First-principles data

gaseous W(O)H2, name: dihydridooxotungsten by binary-encounter-Bethe (BEB) theory on G0W0 levels//ωB97X-D3(BJ) (remark: not checked against measurements) -> total electron impact ionisation cross-section at 70 eV 7.74 Å², total electron impact ionisation cross-section at 100 eV 7.54 Å², total electron impact ionisation cross-section at 200 eV 6.06 Å², total electron impact ionisation cross-section at 500 eV 3.61 Å², total electron impact ionisation cross-section at 1000 eV 2.21 Å²
gaseous GeHCl2, name: dichlorogermyl radical by binary-encounter-Bethe (BEB) theory on G0W0 levels//ωB97X-D3(BJ) (remark: not checked against measurements) -> total electron impact ionisation cross-section at 70 eV 10.8 Å², total electron impact ionisation cross-section at 100 eV 10.1 Å², total electron impact ionisation cross-section at 200 eV 7.60 Å², total electron impact ionisation cross-section at 500 eV 4.27 Å², total electron impact ionisation cross-section at 1000 eV 2.54 Å²
gaseous SiHFCl, name: chlorofluorosilyl radical by binary-encounter-Bethe (BEB) theory on G0W0 levels//ωB97X-D3(BJ) (remark: not checked against measurements) -> total electron impact ionisation cross-section at 70 eV 7.59 Å², total electron impact ionisation cross-section at 100 eV 7.44 Å², total electron impact ionisation cross-section at 200 eV 5.97 Å², total electron impact ionisation cross-section at 500 eV 3.54 Å², total electron impact ionisation cross-section at 1000 eV 2.15 Å²
gaseous RuCl(OH), name: chloro(hydroxo)ruthenium by binary-encounter-Bethe (BEB) theory on G0W0 levels//ωB97X-D3(BJ) (remark: not checked against measurements) -> total electron impact ionisation cross-section at 70 eV 11.3 Å², total electron impact ionisation cross-section at 100 eV 11.1 Å², total electron impact ionisation cross-section at 200 eV 9.03 Å², total electron impact ionisation cross-section at 500 eV 5.42 Å², total electron impact ionisation cross-section at 1000 eV 3.31 Å²
gaseous BCl2(Me-amd), name: dichloro(N,N'-dimethylacetamidinato)borane by binary-encounter-Bethe (BEB) theory on G0W0 levels//ωB97X-D3(BJ) (remark: not checked against measurements) -> total electron impact ionisation cross-section at 70 eV 24.0 Å², total electron impact ionisation cross-section at 100 eV 23.3 Å², total electron impact ionisation cross-section at 200 eV 18.3 Å², total electron impact ionisation cross-section at 500 eV 10.6 Å², total electron impact ionisation cross-section at 1000 eV 6.42 Å²
gaseous Se(SiH3)Cl, name: chloro(silyl)selenium by binary-encounter-Bethe (BEB) theory on G0W0 levels//ωB97X-D3(BJ) (remark: not checked against measurements) -> total electron impact ionisation cross-section at 70 eV 12.4 Å², total electron impact ionisation cross-section at 100 eV 11.5 Å², total electron impact ionisation cross-section at 200 eV 8.53 Å², total electron impact ionisation cross-section at 500 eV 4.73 Å², total electron impact ionisation cross-section at 1000 eV 2.80 Å²
gaseous MoO2(NH2)(iPr-amd), name: amido(N,N'-diisopropylacetamidinato)dioxomolybdenum by binary-encounter-Bethe (BEB) theory on G0W0 levels//ωB97X-D3(BJ) (remark: not checked against measurements) -> total electron impact ionisation cross-section at 70 eV 37.6 Å², total electron impact ionisation cross-section at 100 eV 37.0 Å², total electron impact ionisation cross-section at 200 eV 29.9 Å², total electron impact ionisation cross-section at 500 eV 17.8 Å², total electron impact ionisation cross-section at 1000 eV 10.8 Å²
gaseous PCl2(OtBu), name: (tert-butoxy)dichlorophosphine by binary-encounter-Bethe (BEB) theory on G0W0 levels//ωB97X-D3(BJ) (remark: not checked against measurements) -> total electron impact ionisation cross-section at 70 eV 23.0 Å², total electron impact ionisation cross-section at 100 eV 22.3 Å², total electron impact ionisation cross-section at 200 eV 17.5 Å², total electron impact ionisation cross-section at 500 eV 10.2 Å², total electron impact ionisation cross-section at 1000 eV 6.14 Å²
gaseous Cu(NH2)(acac), name: (acetylacetonato)(amido)copper by binary-encounter-Bethe (BEB) theory on G0W0 levels//ωB97X-D3(BJ) (remark: not checked against measurements) -> total electron impact ionisation cross-section at 70 eV 21.2 Å², total electron impact ionisation cross-section at 100 eV 21.5 Å², total electron impact ionisation cross-section at 200 eV 18.4 Å², total electron impact ionisation cross-section at 500 eV 11.7 Å², total electron impact ionisation cross-section at 1000 eV 7.34 Å²
gaseous SnHBr, name: bromohydridotin by binary-encounter-Bethe (BEB) theory on G0W0 levels//ωB97X-D3(BJ) (remark: not checked against measurements) -> total electron impact ionisation cross-section at 70 eV 9.48 Å², total electron impact ionisation cross-section at 100 eV 8.58 Å², total electron impact ionisation cross-section at 200 eV 6.14 Å², total electron impact ionisation cross-section at 500 eV 3.33 Å², total electron impact ionisation cross-section at 1000 eV 1.95 Å²
gaseous BMe3(SMe2), name: (dimethyl sulfide)trimethylboron by binary-encounter-Bethe (BEB) theory on G0W0 levels//ωB97X-D3(BJ) (remark: not checked against measurements) -> total electron impact ionisation cross-section at 70 eV 22.8 Å², total electron impact ionisation cross-section at 100 eV 21.8 Å², total electron impact ionisation cross-section at 200 eV 16.8 Å², total electron impact ionisation cross-section at 500 eV 9.64 Å², total electron impact ionisation cross-section at 1000 eV 5.78 Å²
gaseous IrBr3, name: iridium tribromide by binary-encounter-Bethe (BEB) theory on G0W0 levels//ωB97X-D3(BJ) (remark: not checked against measurements) -> total electron impact ionisation cross-section at 70 eV 19.1 Å², total electron impact ionisation cross-section at 100 eV 18.0 Å², total electron impact ionisation cross-section at 200 eV 13.7 Å², total electron impact ionisation cross-section at 500 eV 7.84 Å², total electron impact ionisation cross-section at 1000 eV 4.70 Å²